[r2SCAN] orthorhombic Ga₂Zn₃Ba₃ in Cmcm, #63, (0 1 0) surface: work function = 1.87 eV